Computed values

The (1 1 0) face of NbNi2Sn (Fm-3m, no. 225) (d_slab = 6.5 Å) was studied in r2SCAN, where its E_surf equals 1.57 J m⁻². The (0 1 0) face of InAl4PAs4 (Cm, no. 8) (d_slab = 6.1 Å) was studied in LDA (remark: doubtful: it includes the strain energy of another functional's geometry), where its E_surf equals 0.93 J m⁻². The (10-10) surface of CsKNa2Te2 (P-3m1) (13.9 Å film) was studied in MS-PBEl (remark: doubtful: it includes the strain energy of another functional's geometry), where its E_surf equals 0.46 J m⁻². The (1 1 0) face of Ir3PtAl4 (P4/mmm, no. 123) (d_slab = 8.2 Å) was studied in MS-PBEl (remark: doubtful: it includes the strain energy of another functional's geometry), where its E_surf equals 2.26 J m⁻².